Simulation summary

- ordered Cd0.8Zn0.2Te (R3m, No. 160): at 0 K, r2SCAN largest clamped electro-optic coefficient 6.93 pm/V, maximum clamped electro-optic figure of merit n³r/ε (ε along the field) 13.71 pm/V, largest product of refractive index cubed and clamped Pockels coefficient 147.1 pm/V
- SnInNaO4 (Pmc2_1, No. 26): at 0 K, r2SCAN+rVV10 largest clamped electro-optic coefficient 1.06 pm/V, largest product of refractive index cubed and clamped Pockels coefficient 7.3 pm/V, maximum clamped electro-optic figure of merit n³r/ε (ε along the field) 0.66 pm/V